Computed values

1. non-crystalline In-Ga oxide of metal composition In:Ga = 1:2, metal with a share of the trapped electrons at interstitial H (charge -1; with two electrons trapped on metals): r²SCAN ΔSCF (remark: not checked against measurements; a learned potential made the glass; some sites may ionize in a larger cell; some sites aren't minima in HSE06; most sites include a lasting rearrangement of the glass; most sites are probably less stable than at charge +1) 1-standard-deviation spread of the In 3d XPS chemical shift over the 40 sites at which that atom is indium 0.25 eV
2. amorphous phase of In-Ga-Zn-O with 2:3:1 cation stoichiometry, metal with a share of the trapped electrons at interstitial H (charge -1; with two electrons trapped on metals): LAK ΔSCF on r²SCAN geometries (remark: not checked against measurements; a learned potential made the glass; some sites may ionize in a larger cell; some sites aren't minima in HSE06; some sites include a lasting rearrangement of the glass; most sites are probably less stable than at charge +1) 1-standard-deviation spread of the In 3d XPS chemical shift over the 33 sites at which that atom is indium 0.33 eV